Within r²SCAN+rVV10, the band of the bend of NH bonded to C and two Co (mixed with the bend of CH bonded to two C; the highest in wavenumber of 3 such; one mode per cell) at the reacting site after the step aniline → NHPh* + H* (aniline dissociates at a bond to H) on Co(0001) with no preadsorbed species (A_cell = 0.8 nm²) (remark: not checked against measurements; the product may have lower forms) is found to have an IR intensity per cell from the dynamic dipole normal to the surface of 0.5 km/mol.
Within PBEsol, the band of the scissor of NH2 bonded to Hf and Si (3 modes per cell) at the reacting site after the step N-HfCl3* + N2H4 → N-HfCl2(NHNH2)* + HCl (earlier: HfCl4 binds at N-H and loses Cl as HCl) on β-Si3N4(0001) with 6.0 NH2 and 6.0 NH per nm² (1.5 nm² cell) (remark: not checked against measurements; the product may have lower forms; rough, from few k-points) is found to have an I_IR per cell (in-plane, x + y) of 4.6 km/mol.
Within PBEsol, the band of the antisymmetric deformation of CH3 bonded to N (2 modes per cell) at the reacting site after the step (O)2Hf(NEtMe)2* + H2O → (O)2Hf(NEtMe)(OH)* + HNEtMe (earlier: Hf(NEtMe)4 binds at O-H and loses NEtMe as HNEtMe, then the grafted group loses NEtMe as HNEtMe to another O-H) on amorphous SiO₂ slab bearing 4.1 OH per square nanometer of surface (A_cell = 1.5 nm²) (remark: not checked against measurements; one small patch, and a learned potential made the glass; the product may have lower forms; rough, from few k-points) is found to have an I_IR per cell (in-plane, x + y) of 16 km/mol.
Within r²SCAN+rVV10, the band of the bend of CH bonded to two C and Ru (mixed with the rock of CH3 bonded to C; the 3rd highest in wavenumber of 4 such; 2 modes per cell) at the reacting site after the step Cu(acac)2 → Cu(acac)* + acac* on Ru(0001) with no preadsorbed species (A_cell = 1.0 nm²) (remark: not checked against measurements; the product may have lower forms) is found to have an IR intensity per cell from the dynamic dipole normal to the surface of 2.5 km/mol.
The band of the Co-C stretch of C bonded to Co, O and three Rh (mixed with the symmetric Rh-C stretch of C bonded to Co, O and three Rh; the higher in wavenumber of 2 such; one mode per cell) at the reacting site after the step CoCp(CO)2 → Co(C5H5)(CO)* + CO* on Rh(111) with no preadsorbed species (A_cell = 1.0 nm²) was studied in PBEsol (remark: not checked against measurements; the product may have lower forms), where its IR intensity per cell from the dynamic dipole normal to the surface equals 12 km/mol.
The band of the rock of CH3 bonded to Al and Hf (mixed with the rock of CH3 bonded to Al; 2 modes per cell) at the reacting site after the step O-H* + AlMe3 → O-AlMe2* + CH4 on hydroxylated m-HfO₂(1̄11) (2.3 terminal OH and 2.3 μ-OH per nm²) (A_cell = 1.3 nm²) was studied in PBEsol (remark: not checked against measurements; the product may have lower forms), where its IR intensity per cell from the dynamic dipole normal to the surface equals 14 km/mol.
Within PBEsol, the band of the Al-O stretch of OH bonded to Al (mixed with the motion of the slab's own bonds; bend of OH bonded to Al; the lower in wavenumber of 2 such; one mode per cell) at the reacting site before the step O-H* + HfCl4 → O-HfCl3* + HCl on amorphous Al₂O₃ slab bearing 7.2 OH per square nanometer of surface (A_cell = 1.1 nm²) (remark: not checked against measurements; one small patch, and a learned potential made the glass; other bonds also changed, which the equation doesn't show; less sure, as it couples to atoms that were held; rough, from few k-points) is found to have an I_IR per cell (in-plane, x + y) of 36 km/mol.
The band of the umbrella of CH3 bonded to Si (3 modes per cell) at the reacting site after the step SiMe3(NMe2) → SiMe3* + NMe2* on bare Ag(111) (1.2 nm² cell) was studied in PBEsol (remark: not checked against measurements; the product may have lower forms), where its IR intensity per cell from the dynamic dipole normal to the surface equals 2.0 km/mol.
Within rev-vdW-DF2, the band of the symmetric Ge-B stretch of BH2 bonded to two Ge (one mode per cell) at the reacting site after the step B2H6(g) → BH3* + BH3(g) (at two bonded surface atoms (bare Ge and bare Ge)) on otherwise H-passivated (110) surface of Si (A_cell = 1.3 nm²) (remark: not checked against measurements; the product may have lower forms) is found to have an IR intensity per cell from the dynamic dipole normal to the surface of 0.5 km/mol.
The band of the bend of OH bonded to Ga and In (the 3rd highest in wavenumber of 3 such; one mode per cell) at the reacting site after the step O-H* + O-SiH2(NEt2)* → (O)2SiH2* + HNEt2 (earlier: SiH2(NEt2)2 binds at O-H and loses NEt2 as HNEt2) on amorphous InGaZnO₄ slab bearing 6.9 OH per square nanometer of surface (A_cell = 1.2 nm²) was studied in PBEsol (remark: not checked against measurements; one small patch, and a learned potential made the glass; the product may have lower forms), where its IR intensity per cell from the dynamic dipole normal to the surface equals 0.1 km/mol.
Within PBEsol, the band of the Hf-Si stretch of Si bonded to three Ge and Hf (mixed with the motion of the slab's own bonds; one mode per cell) at the reacting site after the step Si-H* + HfCl4 → Si-HfCl3* + HCl on dimerized 2×1 (100) surface of Si₀.₅Ge₀.₅ with one hydrogen atom chemisorbed on each dimer atom (A_cell = 1.2 nm²) (remark: not checked against measurements; one random arrangement of the alloy; the product may have lower forms; less sure, as it couples to atoms that were held; rough, from few k-points) is found to have an I_IR per cell (in-plane, x + y) of 24 km/mol.
The band of the Al-F stretch of F bonded to Al and Mo (mixed with the Mo-F stretch of F bonded to Mo; the higher in wavenumber of 2 such; one mode per cell) at the reacting site after the step MoF6 → MoF5* + F* on Al(111) with no preadsorbed species (A_cell = 1.1 nm²) was studied in rev-vdW-DF2 (remark: not checked against measurements; the product may have lower forms), where its IR intensity per cell from the dynamic dipole normal to the surface equals 0.7 km/mol.
The band of the wag of NH2 bonded to Ga and Hf (one mode per cell) at the reacting site after the step N-H* + HfCl4 → N-HfCl3* + HCl on GaN(10-10), with one NH2 on each top Ga and one H on each top N (1.0 nm² cell) was studied in r²SCAN+rVV10 (remark: not checked against measurements; the product may have lower forms), where its IR intensity per cell from the dynamic dipole normal to the surface equals 24 km/mol.
The band of the bend of SiH bonded to three Ir (the lower in wavenumber of 2 such; one mode per cell) at the reacting site after the step SiH2Cl* → SiH2* + Cl* (earlier: SiH2Cl2 dissociates at its bond to Cl) on bare Ir(111) (1.0 nm² cell) was studied in r²SCAN+rVV10 (remark: not checked against measurements; one H had left the Si atom beforehand, which the equation doesn't show; the product may have lower forms), where its IR intensity per cell from the dynamic dipole normal to the surface equals 0.0 km/mol.